First-principles data

* carbon diffusion along the CSL heterointerface of Cu(111) and Ti(0001), coincidence lattice with 4:3 surface cells, θ = 30°, ε(Ti) = -0.6%, -0.6%: r²SCAN (remark: this method missed its lab check; an idealized interface) energy of C in the substitutional position above its ground-state configuration there 0.72 eV
* C diffusion along the Σ17 (530)[001] symmetric tilt grain boundary in bcc Mo: r²SCAN (remark: this method missed its lab check) energy of C in the substitutional position above its ground-state configuration there 1.60 eV, energy of C in the interstitial position above its ground-state configuration there 0.00 eV
* C diffusion along the Σ7 (0001) twist grain boundary in hcp Ru: r²SCAN (remark: this method missed its lab check) energy of C in the substitutional position above its ground-state configuration there 1.94 eV, energy of C in the interstitial position above its ground-state configuration there 0.00 eV
* C diffusion along the coincidence interface of Cu(001) with TiN(001), 13:9 surface unit cells, twist angle 33.7°, in-plane strain in TiN of 1.5% and 1.5%: r²SCAN (remark: this method missed its lab check; an idealized interface) energy of C in the substitutional position above its ground-state configuration there 0.21 eV, energy of C in the interstitial position above its ground-state configuration there 0.00 eV